Computed values

Within LAK on r2SCAN geometries, an H atom (neighbours Zn at 1.57 Å (which has 3 O), In at 2.09 Å (6 O); nearest O at 2.26 and 2.45 Å) at an O vacancy with one H 4.1 Å away (charge -1; as H on metal; the missing O was bonded to 1 In and 3 Zn; the metals nearest to the vacant site are In at 1.4 Å, Zn at 1.8 Å, Zn at 2.1 Å, Zn at 2.7 Å and Zn at 3.3 Å) in amorphous InZnO_x (In/Zn = 1/3) (remark: such values missed their lab check, which had only other elements; a learned potential made the glass; it may ionize in a larger cell; metals trap two of the electrons, and in HSE06 such forms are almost never as stable as charge +1) is found to have a quadrupole coupling C_Q of ²H of 0.067 MHz and a field-gradient asymmetry η of 0.32.

Within LAK on r2SCAN geometries, an H atom (of a hydroxyl; nearest O at 0.995 and 1.65 Å; its O has Zn at 2.04 Å (which has 4 O), Zn at 2.12 Å (5 O), Zn at 2.34 Å (4 O)) at interstitial H (charge -1; as a hydroxyl; nearest metals Zn at 2.3 Å, Zn at 2.4 Å, Zn at 2.5 Å, Ga at 2.5 Å and Zn at 2.7 Å) in amorphous GaZnO_x (Ga/Zn = 1/5) (remark: such values missed their lab check, which had only other elements; a learned potential made the glass; metals trap two of the electrons, and in HSE06 such forms are almost never as stable as charge +1; includes a lasting rearrangement of the glass) is found to have a quadrupole coupling C_Q of ²H of 0.199 MHz and a field-gradient asymmetry η of 0.05.

Within LAK on r2SCAN geometries, an H atom (of a hydroxyl; nearest O at 0.977 and 1.96 Å; its O has Zn at 1.98 Å (which has 3 O), Zn at 2.00 Å (4 O)) at interstitial H (charge -1; as a hydroxyl; nearest metals Zn at 2.2 Å, Zn at 2.5 Å, Ga at 2.5 Å, Ga at 2.7 Å and Ga at 2.7 Å) in amorphous GaZnO_x (Ga/Zn = 2/1) (remark: such values missed their lab check, which had only other elements; a learned potential made the glass; the structure isn't a minimum in HSE06; metals trap two of the electrons; includes a lasting rearrangement of the glass) is found to have a quadrupole coupling C_Q of ²H of 0.255 MHz and a field-gradient asymmetry η of 0.06.

Within HSE06 on r2SCAN geometries, an H atom (neighbours Ga at 1.53 Å (which has 3 O); nearest O at 2.64 and 2.75 Å) at an O vacancy holding two H (charge +2; as one H on metal and a hydroxyl; the missing O was bonded to 3 Ga; nearest metals Ga at 1.6 Å, Ga at 2.6 Å, Ga at 3.0 Å, Ga at 3.3 Å and Ga at 3.3 Å) in amorphous Ga-Zn oxide (Ga:Zn = 5:1) (remark: such values missed their lab check, which had only other elements; a learned potential made the glass) is found to have a quadrupole coupling C_Q of ²H of 0.084 MHz and a field-gradient asymmetry η of 0.05.

Within r2SCAN, an H atom (neighbours Ga at 1.59 Å (which has 3 O), Zn at 1.80 Å (5 O); nearest O at 2.50 and 2.60 Å) at interstitial H (charge -1; as H on metal; nearest metals Ga at 1.6 Å, Zn at 1.8 Å, Ga at 2.8 Å, Ga at 2.9 Å and In at 3.1 Å) in amorphous indium gallium zinc oxide with an atomic ratio of In:Ga:Zn = 1:4:1 (remark: such values missed their lab check, which had only other elements; a learned potential made the glass; usually not the lowest form at this charge; includes a lasting rearrangement of the glass) is found to have a quadrupole coupling C_Q of ²H of 0.093 MHz and a field-gradient asymmetry η of 0.13.

Within r2SCAN, an H atom (neighbours Zn at 1.54 Å (which has 2 O), Zn at 1.79 Å (4 O); nearest O at 2.26 and 2.61 Å) at an O vacancy holding one H (charge +1; as H on metal; the missing O was bonded to 1 Ga and 3 Zn; nearest metals Zn at 2.0 Å, Zn at 2.0 Å, Ga at 2.1 Å, Zn at 2.1 Å and Ga at 3.2 Å) in amorphous GaZnO_x (Ga/Zn = 1/1) (remark: such values missed their lab check, which had only other elements; a learned potential made the glass) is found to have a quadrupole coupling C_Q of ²H of 0.098 MHz and a field-gradient asymmetry η of 0.04.